HSE06 run on ordered GeSe0.75S0.25 in P-1, N on the S site (N_S) (remark: further charges may be stable) finished: acceptor ionization energy (-1/0) = 0.11 eV, E_CBM - E(-1/0) = 1.35 eV
r2SCAN with HSE06 band edges run on half-Heusler YPdSb in F-43m, vacancy on the Sb sublattice (V_Sb) finished: E(0/+1) - E_VBM = 0.21 eV, donor ionization energy (0/+1) = 0.23 eV
r2SCAN+rVV10 with HSE06 band edges run on C32H28F6N8O4Zn in P-1, vacancy on the F sublattice (V_F), lattice site 2i, frac. coords [0.5, 1.0, 0.66] finished: E(0/+1) - E_VBM = 0.93 eV, donor ionization energy (0/+1) = 4.34 eV, acceptor ionization energy (-1/0) = 3.76 eV, E_CBM - E(-1/0) = 1.51 eV
DD-RSH-CAM run on Ca1 F2 in Fm-3m, O on the F site (O_F) finished: acceptor ionization energy (-1/0) = 7.52 eV, E_CBM - E(-1/0) = 5.82 eV
HSE06 run on Al1 Se5 Sr2 Tb1 in Cmc2_1, H interstitial (H_i) (remark: 4f levels left out) finished: E(-1/+1) - E_VBM = 1.70 eV, E_CBM - E(-1/+1) = 0.76 eV
r2SCAN+rVV10 with HSE06 band edges run on 3R-MoS2, N on the S site (N_S), 3a position with (x, y, z) = (0, 0, 0.25) finished: acceptor ionization energy (-1/0) = 0.15 eV, E_CBM - E(-1/0) = 1.27 eV
r2SCAN run on monoclinic HfO2 in P21/c, La on Hf's site next to Nb on Hf's site finished: E(0/+1) - E_VBM = 0.01 eV, acceptor ionization energy (-1/0) = 3.37 eV, E(-2/-1) - E_VBM = 3.99 eV
HSE06 run on Ag1 Al2 Cu1 S4 in I-42m, antisite Cu on the Al sublattice (Cu_Al) finished: E(-2/-1) - E_VBM = 1.32 eV, E_CBM - E(-2/-1) = 1.26 eV